Simulation summary

Compound	Symmetry	Method	Result
Mg8AgAl2	Immm	r2SCAN	mean Bader effective charge QB of Mg 1.37 e; mean Bader effective charge QB of Ag -3.84 e; mean Bader effective charge QB of Al -3.55 e
NbFeRh2	P4/mmm	r2SCAN	mean Bader effective charge QB of Nb 1.35 e; mean Bader effective charge QB of Fe 0.30 e; mean Bader effective charge QB of Rh -0.83 e
Tb3Rh3Ga8	Immm	r2SCAN	mean Bader effective charge QB of Tb 1.56 e; mean Bader effective charge QB of Rh -0.95 e; mean Bader effective charge QB of Ga -0.23 e
Ni6GaSb	P4/mmm	r2SCAN	mean Bader effective charge QB of Ni -0.14 e; mean Bader effective charge QB of Ga 0.45 e; mean Bader effective charge QB of Sb 0.38 e